[DFT (r2SCAN)] DyMoB4 (Pbam): net moment = 0.83 μB per atom
[DFT (r2SCAN)] YCo5 (P6/mmm): net moment = 1.31 μB per atom [experimental value: saturation moment per atom 1.37 μB (CaCu5 type, 1.4 K)]
[HISS] Co3Pt4Ni (I4/mmm), (100) surface, 9.4-Å-thick slab: net moment = 1.22 μB per atom
[PBEsol+SOC] NdCu2In (Fm-3m): net moment = 0.81 μB per atom
[DFT-LDA] Ti2NbVO8 (Imm2), (010) surface, 9.8-Å-thick slab: net moment = 0.17 μB per atom
[DFT (r2SCAN)] Co2Pt, (110) film, about 7 Å thick ({100} on the underlying cubic axes): net moment = 1.47 μB per atom
[HISS] La2NiRuO6 (P2_1/c), (010) surface, 8.5-Å-thick slab: net moment = 0.40 μB per atom
[BEEF-vdW] Ca4CoNiO6 (C2/m): net moment = 0.13 μB per atom
[SCAN+rVV10] VFe3 (Fmmm) (remark: doubtful): net moment = 1.44 μB per atom
[LDA (VWN)] TmPt3 (Pm-3m): net moment = 0.46 μB per atom
[DFT (r2SCAN)] CoAu5InSn (Pm): net moment = 0.24 μB per atom
[DFT (r2SCAN)] Rb2NaMnF6, (100) film, approx. thickness 12 Å, Br instead of the outermost F: net moment = 0.44 μB per atom
[HSEsol] Ti2Cu3Si (P6_3/mmc), (10-10) surface, 8.4-Å-thick slab: net moment = 0.50 μB per atom
[hybrid DFT (HSE06)] Ir5CoAl4 (P4/mmm): net moment = 0.26 μB per atom
[hybrid DFT (HSE06)] Tl2MnSiSe4 (I-42m), (100) surface, 4.0-Å-thick slab (remark: not the ground state): net moment = 0.62 μB per atom
[DFT-LDA] La6Mn2InGaS14 (P3) (remark: not the ground state): net moment = 0.42 μB per atom